First-principles data

Task: estimate the r2SCAN meta-GGA result for Ge(Al) in nickel monoaluminide (#221) (remark: not checked against measurements).
Answer: defect formation energy of dissolved Ge, chemical potentials fixed by bulk Ge and bulk Al 1.17 eV

Q: What does LAK on r2SCAN geometries give for an O atom (neighbours Ga at 1.82 Å (which has 4 O), In at 2.07 Å (4 O), In at 2.20 Å (5 O); 2.48 Å from the defect) at interstitial H (charge -1; as H on metal; nearest metals In at 2.0 Å, In at 2.0 Å, Zn at 2.4 Å, Zn at 2.9 Å and In at 3.1 Å) in amorphous InGaZnO4 with a low mass density of 5.53 g cm⁻³ (remark: such values missed their lab check; a learned potential made the glass; usually not the lowest form at this charge)?
A: The nuclear quadrupole coupling constant C_Q of ¹⁷O is 5.61 MHz and the electric field gradient asymmetry parameter is 0.15.

Q: What does ωB97M-V//ωB97X-D3(BJ) give for the gas-phase dissociative electron attachment e⁻ + ZrMeCl3 → ZrCl3⁻ + CH3 (remark: not checked against measurements; a ground state's spin is unsure)?
A: The 0 K thermochemical threshold energy is 1.58 eV.

Task: estimate the rev-vdW-DF2 result for the band of the O-H stretch of weakly hydrogen-bonded OH bonded to Al (the higher in wavenumber of 2 such; one mode per cell) on AlN(0001) with H2O on one quarter of the topmost Al atoms and OH on all the others (1.0 nm² cell) (remark: not checked against measurements; the slab has an unscreened polarization field).
Answer: surface-normal component of the infrared intensity per cell 4.6 km/mol

Q: What does ωB97M-V//r2SCAN+rVV10 give for atomic O adsorbed on α-cristobalite SiO2(101) with 4.9 Si-H per nm² (coverage 0.61 per nm²) (remark: not checked against measurements; at best metastable, as a reacted form is lower in r2SCAN+rVV10; a bond of the surface opens)?
A: The adsorption energy, defined as E(adsorbate/surface) − E(surface) − E(free adsorbate) is -1.16 eV and the Ead referenced to 0.5 O2 is 1.51 eV.

Task: estimate the PBE0-D3(BJ)//ωB97X-D3(BJ) result for the gas-phase DEA channel Ta(NH2)3 + e⁻ → Ta(NH2)2 + NH2⁻ (remark: not checked against measurements).
Answer: 0 K thermochemical threshold energy 3.68 eV

Task: estimate the r2SCAN with HSE06 band edges + a polaron self-interaction correction result for F(O) in tetragonal perovskite lead titanate (on the 1b site with 1 Ti neighbours at a mean 1.76 Å, in the growth that favours it most, with chemical potentials relative to the elements of -3.84 eV for F and -2.69 eV for O) (remark: not checked against measurements).
Answer: formation energy E_f of the defect with charge 0 for a Fermi level at the top of the valence band 1.08 eV

Q: What does r2SCAN+rVV10 give for Be:Hf0.5Zr0.5O2 in the antipolar Pbca phase, 3.12 cation% Be, with compensating V_O on 1.56% of O sites (stress-free, one quasi-random Zr16Hf15BeO63 cell) (remark: not checked against measurements)?
A: The shortest axis of the pseudocubic unit cell is 5.000 Å, the intermediate pseudo-cubic cell parameter is 5.077 Å and the largest of the three pseudocubic cell lengths is 5.247 Å.

Task: estimate the PBEsol on rescaled r2SCAN geometries result for interstitial H in Ta2N (P-31m) (under 1 bar of H2, if no compound forms) (remark: not checked against measurements).
Answer: common logarithm of the equilibrium H-to-host atom ratio in solid solution at 100 °C -4.3, common logarithm of the equilibrium H-to-host atom ratio in solid solution at 400 °C -4.0 and common logarithm of the equilibrium H-to-host atom ratio in solid solution at 800 °C -3.8

Task: estimate the ωB97M-V/SMD//B3LYP-D4 result for the wet chemical oxidation of the In-Sb bond in InSb (cluster model InCl2(H2O)-SbH2) by aqueous H2O2 (3 further explicit waters, etchant at 1 mol/L, multistep oxidation) (remark: this method missed its lab check; probably too high, as this functional overestimates saddles with a long O-O bond; includes the metal's uptake of water; the metal may hold too few waters).
Answer: Gibbs energy of the first transition state relative to the separated reactants (Sb-O forms, O-O breaks and 3 H transfers, 25 °C) 122.5 kJ/mol

Q: What does HSE06 hybrid DFT give for Sn(P) in zinc blende aluminum phosphide (remark: a charge may not be stable; not checked against measurements)?
A: The most positive stable charge is 2 e.

Q: What does HSE06 on r2SCAN geometries give for the nearest metal to an H on metal at an O vacancy holding one H (charge -1; with two electrons trapped on metals) in amorphous phase of In-Ga-Zn-O with 1:3:2 cation stoichiometry (remark: such values missed their lab check; a learned potential made the glass; some sites may ionize in a larger cell; some sites include a lasting rearrangement of the glass; most sites are probably less stable than at charge +1)?
A: The site-averaged magnitude of the ⁷¹Ga NMR quadrupolar coupling C_Q (10 such Ga sites) is 21.1 MHz, the ⁷¹Ga nuclear quadrupole coupling constant C_Q (smallest absolute value, 10 sites with Ga in that position) is 9.1 MHz, the ⁷¹Ga QCC magnitude (C_Q), max. of 10 sites where the metal is Ga is 30.4 MHz, the 1σ variability of the ⁷¹Ga QCC magnitude (C_Q) among 10 Ga sites is 7.5 MHz, the size of the quadrupole coupling C_Q of ⁷¹Ga (mean over the 7 sites where it's bonded to 3 O and 1 H) is 24.1 MHz and the size of the quadrupole coupling C_Q of ⁷¹Ga (mean over the 3 sites where it's bonded to 4 O and 1 H) is 14.3 MHz.

Q: What does transition-state theory on r2SCAN+rVV10 give for the reaction [C4H9O3P]H* + HfCl4 → [C4H9O3P]HfCl3* + HCl at a full inhibitor layer of butylphosphonic acid (bound by BuPO3H2 + OH* → PC4H10O3* + H2O; 3.4 per nm²) on amorphous MoO3 with an OH density of 4.1 nm⁻², as a model of native Mo oxide (1.46 nm² cell, gas at 10 Pa) (remark: not checked against measurements; a structure isn't fully relaxed; from a constrained structure, not a true saddle; one patch of a glass that a learned potential made; with estimated vibrations)?
A: The Arrhenius activation energy for reaction from the adsorbed state (250 °C) is 0.42 eV, the log10 of the attempt frequency for reaction from the adsorbed state in s⁻¹ at 250 °C is 13.1 and the log10 of the first-order rate constant for reaction of the adsorbed species, in s⁻¹, at 250 °C is 9.0.

Task: estimate the r2SCAN+rVV10 on r2SCAN geometries result for interstitial Sn in amorphous AlN (charge +1, mean over cells) (remark: not checked against measurements; a learned potential made the glass; charge or spin leaves the guest in some cells).
Answer: migration barrier over 10 Å from the lowest-energy site 4.60 eV

Q: What does HSE06 on r2SCAN geometries give for an O atom (bonded to 4 In at 2.10 to 2.29 Å) in amorphous In2O3 (defect-free, quenched sample 4) (remark: such values missed their lab check; a learned potential made the glass)?
A: The nuclear quadrupole coupling constant C_Q of ¹⁷O is 2.38 MHz.

Task: estimate the one-shot HSE06 on r2SCAN+rVV10 orbitals and geometries result for a free-standing (011) film of 8 cation layers cut from polar orthorhombic (Pca21) HfO2 (polar axis c, with 1 × (O²⁻ added on the positive face and O²⁻ taken off on the negative face) per 37 Å² cell) (remark: this method missed its lab check; it may have no barrier to the lower form; only metastable; the k-mesh can miss a band edge).
Answer: IP (bulk VBM, P⁺ surface) 8.12 eV and bulk-referenced IP on the negative side of the polarization 6.44 eV

Task: estimate the harmonic transition-state theory on RPBE//rev-vdW-DF2 result for the reaction Ti(CH3CH(CH3)OH)(CH3CH(CH3)O)(NH)* → Ti(CH3CH(CH3)O)(NH)* + CH3CH(CH3)OH* on N/Ti-terminated TiN(100) (remark: a lower minimum than the products' lies just after the saddle).
Answer: log10 of the reverse rate constant in s⁻¹ at 300 °C, per site at unit coverages 10.7

Task: estimate the GGA-PBEsol result for monoclinic (P21/c) Hf0.5Zr0.5O2 with Y on 6.25% of the cation sites, compensating vacancies on 1.56% of the O sites and uncompensated vacancies on 1.56% of the O sites (stress-free, one quasi-random Hf15Zr15Y2O62 cell) (remark: not checked against measurements).
Answer: shortest axis of the pseudocubic unit cell 5.137 Å, intermediate pseudo-cubic cell parameter 5.203 Å and largest of the three pseudocubic cell lengths 5.298 Å

Q: What does B2GP-PLYP-D3(BJ)//ωB97X-D3(BJ) give for the gas-phase dissociation GeH2Me2 → GeHMe2 + H (remark: not checked against measurements)?
A: The bond dissociation energy D_0 is 3.55 eV.

Q: What does B3LYP-D4/C-PCM give for the second intermediate in the aqueous cleavage of the Si-O bond of Si(OH)3-OAl(OH)3⁻ (a cluster model of a silicate of Al) by HF with H3O⁺ (3 further explicit waters, etchant at 1 mol/L, its parts already together, associative path; at this point: adduct)?
A: The r(Si–O_leaving) is 1.608 Å, the Si–F bond distance (new bond) is 1.720 Å and the angle between the newly bound group and the leaving group at the reaction center is 97 deg.

Q: What does GGA-PBEsol give for Ta at the (21-31) twin boundary in hcp Ru (one solute atom per 0.93 nm²) (remark: only its sign in r2SCAN was checked against measurements)?
A: The Rice-Wang change in work of separation per solute atom, solute left in its as-cleaved position (negative if embrittling) is 0.06 eV.

Task: estimate the LAK on r2SCAN geometries result for an O atom (bonded to 2 In, 1 Ga and 1 Zn at 1.95 to 2.27 Å) in amorphous In-Ga-Zn oxide (In:Ga:Zn = 1:2:1) (defect-free, quenched sample 2) (remark: such values missed their lab check; a learned potential made the glass; the sign means little, as η is near 1).
Answer: nuclear quadrupole coupling constant C_Q of ¹⁷O 1.89 MHz

Task: estimate the B3LYP-D4/C-PCM with no outer waters result for [Ag(C3H4N2)(OH)] in water (linear, singlet, ligand bound by 1 ring N, protonated at ring N; ligand, in any protonation state: imidazole).
Answer: d(Ag–N_ring) 2.095 Å and r(Ag-OH) 2.071 Å

Task: estimate the HSE06 hybrid DFT result for Cl(C) in cubic diamond (carbon).
Answer: distance between Cl and its nearest neighbor C in the +2 charge state 1.74 Å, off-center displacement of Cl (charge state +2) 0.17 Å, distance between Cl and its nearest neighbor C in the +1 charge state 1.74 Å, off-center displacement of Cl (charge state +1) 0.33 Å, distance between Cl and its nearest neighbor C in the 0 charge state 1.72 Å and off-center displacement of Cl (charge state 0) 0.34 Å